Computed values

Task: estimate the the study of a defect in HSE06 (with r²SCAN+rVV10's lattice and size correction) result for Zr on Al's site in CdAlSbTe (space group Pmn21).
Answer: Zr donor level below the conduction band minimum (HSE06) 0.71 eV and HSE06 ionization energy of the deepest defect level, measured from the nearer band edge 0.71 eV